Calculated properties

* SnTi2Hf3 (Cmmm): r²SCAN density of states at the Fermi energy including spin-orbit interaction 0.52 per eV per atom
* Sc4GeAsTe2 (P2/m): r²SCAN Sc–Ge nearest-neighbor distance 2.70 Å, Sc–As nearest-neighbor distance 2.73 Å, Sc–Te nearest-neighbor distance 2.97 Å
* CuAs2O6 (C2/m): r²SCAN electron effective mass for density of states calculations 6.2 m_e, effective DOS Nc (T = 300 K) 3.9e+20 per cm³, splitting between the lowest CB and the next like-spin CB 2.40 eV, mh* 2.5 m_e, valence-band density-of-states effective mass 5.7 m_e, hole effective density of states (Nv) at 300 K 3.4e+20 per cm³
* Ca3Ru4Ga4 (I-43m): r²SCAN Ca-3d N(EF) per eV per Ca atom 0.13, Ru-4d N(EF) per eV per Ru atom 0.53, Ga-4s N(EF) per eV per Ga atom 0.019, Ga-4p N(EF) per eV per Ga atom 0.18
* K2AgAlAs2 (Ibam): HSE calculated Eg^dir 1.49 eV, calculated energy gap including spin-orbit interaction 1.46 eV
* stannous orthophosphate (P21/c): r²SCAN energy above the hull (EAH) 0.0 meV atom⁻¹, atomization energy per atom 5.01 eV atom⁻¹, mass per unit volume 4.03 g cm⁻³, SOC-corrected formation energy -1.987 eV atom⁻¹; vs experiment: Sn3(PO4)2 (amorphous): density 3.823 g/cm³ (290 K)
* cadmium metavanadate (C2/m): r²SCAN average net Bader charge per Cd atom 1.46 e, average net Bader charge per V atom 2.31 e, average net Bader charge per O atom -1.01 e
* Sc2Sr3O5Se (P4/mmm): r²SCAN formation energy from the elements -3.27 eV atom⁻¹
* Cd23Th6 (Fm-3m): r²SCAN Cd–Cd nearest-neighbor distance 2.86 Å, Th–Cd nearest-neighbor distance 3.36 Å
* RuNiTa (Cm): r²SCAN compression modulus 257 GPa
* In7Au4La3 (C2/m): r²SCAN bulk resistivity times mean free path along the axis where the product is largest 44.5 ×10⁻¹⁶ Ω m²
* SnSr (Pnma): r²SCAN color coordinate L* 74, a* coordinate in CIELAB color space 2, yellowness (b*) 4, chroma C* 4
* MnMgBaS3 (Cmcm): r²SCAN average net Bader charge per Ba atom 1.50 e, average net Bader charge per Mg atom 1.71 e, average net Bader charge per Mn atom 1.12 e, average net Bader charge per S atom -1.44 e
* Rb2K2RuO4 (C2/m): r²SCAN Rb-site Vzz -7.85 ×10²¹ V/m², EFG asymmetry parameter η at the Rb site 0.75, magnitude of the Rb quadrupole coupling constant 25.3 MHz, Rb NQR frequency ν_NQR (highest line) 13.8 MHz, K-site Vzz 3.49 ×10²¹ V/m², EFG asymmetry parameter η at the K site 0.11
* SnInCsBr6 (P312): r2SCAN+rVV10 me* 1.20 m_e
* RbCs2Sb2Cl9 (P-3m1): r2SCAN+rVV10 shifted to the HSE06 gap refractive index for 589 nm light polarised normal to the c axis 2.13, refractive index for 589 nm light polarised parallel to the c-axis 2.12